Compound; System; Theory; Remark; Result
amorphous SiO2 with 4.1 OH per nm²; "band of the bend of OH bonded to Si (the 3rd highest in wavenumber of 3 such; one mode per cell) at the reacting site after the step O-H* + Hf(NEtMe)4 → O-Hf(NEtMe)3* + HNEtMe, 1.5 nm² cell"; r²SCAN+rVV10; "one small patch, and a learned potential made the glass; the product may have lower forms"; share of the named motion in the band 60 %
the aqueous oxidation of the Ge-H bond of Ge(SiH3)(OH)2-H (a cluster model of SiGe) by H2O2; 3 further explicit waters, etchant at 1 mol/L, one-step oxidation; PBE0-D3(BJ)/SMD//B3LYP-D4; "this method missed its lab check; B3LYP-D4 and ωB97M-V disagree, so the saddle may be misplaced; ωB97M-V's barriers for Ge and SiGe are far above those from measured etch rates"; "Gibbs energy barrier at 25 °C (largest rise from the reactants or any minimum reached first) 124.4 kJ/mol; log10 of the Eyring rate per bond in s⁻¹ (25 °C, 1 mol/L of etchant) -9.0"
cyclo[C(CHCH)CHCHCHCH] adsorbed on Ir(211); -; rev-vdW-DF2; this method missed its lab check; formation energy (against CH4(g) and H2(g)) 5.35 eV
beta-silicon nitride; N antisite on the Si site, net spin moment: 1 μB for charge +2, 0 μB for charge +1; HISS; "a lower electronic state was found; such values missed their lab check"; relaxation energy (charge +1, from the geometry of charge +2) 1.55 eV